First-principles data

When TiNbRu2 [Pm-3m, cubic] is calculated with DFT-r2SCAN, the density is 9.45 g/cm3, the decomposition energy ΔEd (compound minus competing phases) is 35 meV atom⁻¹, the atomization energy per atom is 6.47 eV/atom and the electronic density of states at the Fermi level N(EF) is 0.72 per eV per atom.
When Mg2Si3O8 [C2/m] is calculated with DFT-r2SCAN, the density is 3.69 g/cm3 and the atomization energy per atom is 6.02 eV/atom.